First-principles data

Crystal & Space group & System & Functional & Remark & Result \\
\hline
Sc3Ag4Ge2 & P31m & neutral Ag interstitial, 27-atom cell & DFT (r2SCAN) & - & maximum host-atom displacement 1.060 angstrom \\
(110) tetragonal Y$_{4}$NbN$_{5}$ surface & I4, No. 79 & d$_{slab}$ = 5.3 Å & hybrid DFT (HSE06) & doubtful: it includes the strain energy of another functional's geometry & surface energy γ 1.77 J/m^2 \\
La2O & P4/mmm & N substituting for O, 1 in 8 & BEEF-vdW & doubtful: it includes the strain energy of another functional's geometry & energy of substitution 3.05 eV \\
(110) cubic CrIrAl$_{2}$ surface & Fm$\bar{3}$m, No. 225 & d$_{slab}$ = 8.5 Å & DFT (PBEsol) & - & net spin moment 0.83 μ_B/atom \\
B2 CoGa & - & $\mathrm{Ca_{Ga}}$ defect, doped with 12.5% calcium & hybrid DFT (HSE06) & - & DOS within ~0.4 eV of E$_{F}$ 0.189 states/eV per atom \\
(10$\bar{1}$1) rhombohedral Cu$_{2}$Sb$_{3}$ surface & R$\bar{3}$c, No. 167 & d$_{slab}$ = 11.2 Å & DFT-LDA & - & E$_{vac}$ − E$_{F}$ 4.56 eV \\
monoclinic Ti$_{2}$NbRu$_{6}$Al$_{3}$ & C2/m, No. 12 & neutral $\mathrm{Va_{Al}}$ defect (site 2 of 2), 24-atom cell, chemical potentials of the pure elements & PET-MAD-S 1.6 (machine-learned potential) & - & defect formation enthalpy ΔH$_{f}$ 5.13 eV \\
(100) orthorhombic La$_{6}$PtZn$_{5}$ surface & Cmmm, No. 65 & d$_{slab}$ = 7.8 Å & DFT (r2SCAN) & - & computed VBM–CBM gap 0.00 eV \\
stannite copper cadmium tin sulphide & - & $\mathrm{Pt_{Cd}}$ defect, substitution level 1/4 & hybrid DFT (HSE06) & doubtful: the run may have ended in a false, metastable or unconverged electronic or spin state & computed highest occupied to lowest unoccupied eigenvalue gap 0.000 eV \\
(110) tetragonal RbAgC$_{2}$ surface & P4/mmm, No. 123 & d$_{slab}$ = 18.9 Å & DFT (PBEsol) & - & computed smallest direct gap 2.372 eV \\
monoclinic Ag$_{2}$Ga$_{4}$As$_{2}$SeS$_{3}$ & C2, No. 5 & - & PET-OMat-S (machine-learned potential) & - & S-wave velocity of the polycrystalline material 2.273 km/s; Debye temperature Θ$_{D}$ from the average sound velocity 264.5 K \\
orthorhombic Sn$_{4}$SeTe$_{3}$ & Cmmm, No. 65 & neutral $\mathrm{Se_{Te}}$ defect (site 2 of 2), 32-atom cell, chemical potentials of the pure elements & PET-OMat-S (machine-learned potential) & - & defect formation enthalpy ΔH$_{f}$ -0.31 eV \\